DFT results

crystal & space group & system & lab value & method & remark & result \\
\hline
Fe7Co2 & P-3m1 & biaxially strained by +0.5% in the (0001) plane & - & optPBE-vdW & - & net spin moment 2.34 μB per atom \\
Sr2IrAl2 & C2/m & - & - & r²SCAN & - & crystal density 5.253 g/cm³; mean distance to the closest neighbouring atom 2.812 Å; lattice parameter a 12.08 Å; lattice constant b 4.313 Å; cell length c 11.46 Å; cell angle beta (conventional cell) 116.9 ° \\
ZrNi2Si5 & I4/mmm & - & - & PBEsol+DMFT & - & calculated VBM–CBM gap 0.00 eV \\
MoH3F3 & R3m & pressure: 4 GPa & - & HSE06+D3 & - & calculated direct band gap 4.754 eV; m_h* (harmonic average over directions) 1.550 m_0 \\
Mg2SnGeO6 & C2/m & - & - & GGA-PBEsol & - & cell volume per atom 10.1 A^3/atom \\
Nb4O5 & P42/nmc & +1.2% biaxial strain in the (100) plane & - & MS2 & - & density of electronic states g(E) within roughly 0.4 eV on either side of the Fermi level 0.326 states/eV per atom \\
Fe4CoNi2 & Fmm2 & biaxially strained by +3% in the (001) plane & - & r²SCAN & - & density of electronic states g(E) within roughly 0.2 eV on either side of the Fermi level 0.707 states/eV per atom; spin polarisation near the Fermi level -60.85 %; largest atomic spin magnetic moment 2.986 μ_B; strain energy per atom 20.13 meV per atom; mean in-plane stress (negative in compression) 8.278 GPa \\
TaAgGa2 & P4/mmm & - & - & GGA-PBEsol & - & formation energy from the elements -0.10 eV atom⁻¹ \\
TiAuAl & P63/mmc & biaxially strained by +1.5% in the (10-10) plane & - & r²SCAN & - & cell volume per atom 16.5 A^3/atom \\
ScMn2Sn2 & I4/mmm & - & - & r²SCAN & not the ground state & density of electronic states g(E) within roughly 0.2 eV on either side of the Fermi level 0.592 states/eV per atom; spin polarisation near the Fermi level -54.21 %; largest atomic spin magnetic moment 3.923 μ_B \\
TlKIn2O2 & Cm & at 8 GPa & - & TPSS & - & density of electronic states g(E) within roughly 0.2 eV on either side of the Fermi level 0.120 states/eV per atom \\
Mg3BN3 & P4/mmm & biaxially strained by +1% in the (001) plane & - & HSE & - & strong-absorption edge at α = 10 × 10⁴ cm⁻¹ 4.620 eV; power reflection coefficient at 589 nm 12.46 %; refractive index at 589 nm 2.090; extinction coefficient κ (λ = 589 nm) 0.033; refractive index at 193 nm 2.318; extinction coefficient κ (λ = 193 nm) 0.489 \\
MgTi2B6 & P6/mmm & - & - & PET-MAD-S 1.6 (machine-learned potential) & - & bulk modulus 167 GPa \\
Co3Zn4 & R-3m & with the lattice vectors of Ir3Zn4 & - & LDA & doubtful: a control may not isolate what it is meant to, or may not be quite as described & net spin moment 0.35 μB per atom \\
cyclododecasulfur (S) & - & biaxially strained by +2.4% in the (010) plane & unstrained S (Fddd): band gap 2.5 eV & evGW0@r2SCAN & - & calculated VBM–CBM gap 3.93 eV \\
CaTl2Bi2 & P63/mmc & - & - & GGA-PBEsol & - & density of electronic states g(E) within roughly 0.2 eV on either side of the Fermi level 0.281 states/eV per atom \\
SnS2O6 & P-3m1 & - & - & LDA & - & formation energy from the elements -1.49 eV atom⁻¹ \\
In2ZrBr6 & R-3 & - & - & LAK & - & conduction-band effective mass 1.85 m_0 \\
NbW3Se7Te & P3m1 & - & - & rev-vdW-DF2 & - & formation energy from the elements -0.55 eV atom⁻¹ \\
NbWTe4 & - & free-standing 2D crystal & - & LDA & - & density of electronic states g(E) within roughly 0.2 eV on either side of the Fermi level 0.717 states/eV per atom \\
wurtzite BeO & P63mc & ε = -3.6% along [1-100], all other strain components zero & - & MS1 & - & m_h* (harmonic average over directions) 1.086 m_0; strain energy per atom 14.00 meV per atom; σ_uniaxial (tensile > 0) -17.83 GPa \\
Re5Ni & P4/mmm & - & - & r²SCAN & doubtful: it includes the strain energy of another functional's geometry & formation energy from the elements 0.12 eV atom⁻¹ \\
IrRuZnGa & F-43m & - & - & WC & - & density of electronic states g(E) within roughly 0.2 eV on either side of the Fermi level 0.944 states/eV per atom; Fermi-surface average of v_F 4.309 10⁵ m/s \\
CoAu5 & C2/m & - & - & r²SCAN & - & density of electronic states g(E) within roughly 0.2 eV on either side of the Fermi level 0.415 states/eV per atom; spin polarisation near the Fermi level -35.59 %; largest atomic spin magnetic moment 2.164 μ_B \\